Calculated properties

## CsCl-type LiPd
r²SCAN results
first-neighbor distance r(Li–Pd): 2.56 Å

## Fe6NiPt12 (R-3, no. 148)
r²SCAN results
first-neighbor distance r(Fe–Pt): 2.63 Å
first-neighbor distance r(Ni–Pt): 2.75 Å

## LiGaI4 (P21/c)
r2SCAN+rVV10 results
first-neighbor distance r(Ga–I): 2.54 Å
first-neighbor distance r(Li–I): 2.86 Å

## Mn2NaTe4 (R-3m, no. 166)
r2SCAN+rVV10 results
first-neighbor distance r(Mn–Te): 2.77 Å
first-neighbor distance r(Na–Te): 3.18 Å

## Tm4RhIn (F-43m)
r²SCAN results
first-neighbor distance r(Tm–Rh): 2.77 Å
In–In nearest-neighbor distance: 3.15 Å
first-neighbor distance r(Tm–In): 3.17 Å

## C12H21ClO3Sn2 (P-1, no. 2)
r2SCAN+rVV10 results
first-neighbor distance r(H–C): 1.08 Å
first-neighbor distance r(C–O): 1.24 Å
first-neighbor distance r(Sn–O): 2.04 Å
first-neighbor distance r(Sn–Cl): 2.72 Å

## C20H12CuN2O4 (P21/c, no. 14)
r2SCAN+rVV10 results
first-neighbor distance r(H–C): 1.08 Å
first-neighbor distance r(C–O): 1.24 Å
first-neighbor distance r(N–C): 1.32 Å
C–C nearest-neighbor distance: 1.37 Å
first-neighbor distance r(Cu–O): 1.96 Å

## CuScSnTe3 (C2/m, no. 12)
r2SCAN+rVV10 results
first-neighbor distance r(Cu–Te): 2.57 Å
first-neighbor distance r(Sc–Te): 2.89 Å
first-neighbor distance r(Sn–Te): 3.12 Å

## Cs10Po4Se (I4/m, no. 87)
r2SCAN+rVV10 results
first-neighbor distance r(Cs–Se): 3.68 Å
first-neighbor distance r(Cs–Po): 3.88 Å

## Na3Nd2S6Y (C2/m, no. 12)
r²SCAN results
first-neighbor distance r(Y–S): 2.76 Å
first-neighbor distance r(Nd–S): 2.84 Å
first-neighbor distance r(Na–S): 2.92 Å

## TiV4Zr (I-4m2, no. 119)
r²SCAN results
V–V nearest-neighbor distance: 2.48 Å
first-neighbor distance r(Ti–V): 2.83 Å
first-neighbor distance r(Zr–V): 3.00 Å

## BiY3 (P42/n, no. 86)
r2SCAN+rVV10 results
first-neighbor distance r(Y–Bi): 3.18 Å

## (NH4)2SrFe(CN)6 (P21/c, no. 14)
r2SCAN+rVV10 results
first-neighbor distance r(N–H): 1.03 Å
first-neighbor distance r(C–N): 1.17 Å
first-neighbor distance r(Fe–C): 1.86 Å
first-neighbor distance r(Sr–N): 2.58 Å

## Na3VSi4O11·H2O (P-1)
r2SCAN+U results
first-neighbor distance r(H–O): 0.97 Å
first-neighbor distance r(Si–O): 1.59 Å
first-neighbor distance r(V–O): 1.97 Å
first-neighbor distance r(Na–O): 2.25 Å

## GaInSc6 (Pm-3, no. 200)
r²SCAN results
Sc–Sc nearest-neighbor distance: 2.76 Å
first-neighbor distance r(Sc–Ga): 3.13 Å
first-neighbor distance r(Sc–In): 3.15 Å

## Al2Au4Sn (R-3m, no. 166)
r²SCAN results
first-neighbor distance r(Au–Al): 2.54 Å
first-neighbor distance r(Au–Sn): 2.75 Å

## F5MgV (P21/c, no. 14)
r2SCAN+U results
first-neighbor distance r(V–F): 1.87 Å
first-neighbor distance r(Mg–F): 1.93 Å

## InPd9V2 (P4/mmm, no. 123)
r²SCAN results
first-neighbor distance r(V–Pd): 2.68 Å
Pd–Pd nearest-neighbor distance: 2.73 Å
first-neighbor distance r(Pd–In): 2.76 Å

## Cl6RuTl (R-3m, no. 166)
r2SCAN+rVV10 results
first-neighbor distance r(Ru–Cl): 2.30 Å
first-neighbor distance r(Tl–Cl): 3.31 Å

## LaPY2 (R-3m, no. 166)
r2SCAN+rVV10 results
first-neighbor distance r(Y–P): 2.75 Å
La–La nearest-neighbor distance: 3.85 Å

## Cr2HfNa2S6 (C2/m, no. 12)
r²SCAN results
first-neighbor distance r(Cr–S): 2.43 Å
first-neighbor distance r(Hf–S): 2.54 Å
first-neighbor distance r(Na–S): 2.82 Å

## AlZn4 (R-3m, no. 166)
r²SCAN results
Zn–Zn nearest-neighbor distance: 2.70 Å
first-neighbor distance r(Zn–Al): 2.76 Å

## CLa6Pt2 (P21/c, no. 14)
r²SCAN results
first-neighbor distance r(La–C): 2.57 Å
first-neighbor distance r(La–Pt): 2.92 Å

## MnMo (R-3m, no. 166)
r²SCAN results
Mn–Mn nearest-neighbor distance: 2.37 Å
Mo–Mo nearest-neighbor distance: 2.48 Å
first-neighbor distance r(Mo–Mn): 2.51 Å

## Co2Fe3O24P6V (P1, no. 1)
r2SCAN+U results
first-neighbor distance r(P–O): 1.50 Å
first-neighbor distance r(V–O): 1.79 Å
first-neighbor distance r(Fe–O): 1.91 Å
first-neighbor distance r(Co–O): 2.12 Å

## C9H18B10 (P-1, no. 2)
r2SCAN+rVV10 results
first-neighbor distance r(C–H): 1.08 Å
first-neighbor distance r(H–B): 1.18 Å
C–C nearest-neighbor distance: 1.35 Å

## Ag2InLa3 (P4/mmm, no. 123)
r²SCAN results
first-neighbor distance r(La–Ag): 3.30 Å
first-neighbor distance r(La–In): 3.42 Å

## Fe3Sc (R-3m, no. 166)
r²SCAN results
Fe–Fe nearest-neighbor distance: 2.43 Å
first-neighbor distance r(Sc–Fe): 2.88 Å

## Ca2Cu3Si (P63/mmc, no. 194)
r²SCAN results
first-neighbor distance r(Cu–Si): 2.56 Å
first-neighbor distance r(Ca–Cu): 2.98 Å

## Bi3CeSe8Tl4 (R-3m, no. 166)
r2SCAN+rVV10 results
first-neighbor distance r(Bi–Se): 2.96 Å
first-neighbor distance r(Ce–Se): 2.97 Å
first-neighbor distance r(Tl–Se): 3.26 Å

## Cr3FeAl2 (P4mm)
r²SCAN results
Cr–Cr nearest-neighbor distance: 2.47 Å
first-neighbor distance r(Cr–Fe): 2.49 Å
first-neighbor distance r(Fe–Al): 2.57 Å
first-neighbor distance r(Cr–Al): 2.58 Å

## Ba6Ca2Sr3 (C2/m, no. 12)
r²SCAN results
Ca–Ca nearest-neighbor distance: 3.88 Å
first-neighbor distance r(Ba–Ca): 4.06 Å
first-neighbor distance r(Ba–Sr): 4.16 Å
Ba–Ba nearest-neighbor distance: 4.27 Å
Sr–Sr nearest-neighbor distance: 4.27 Å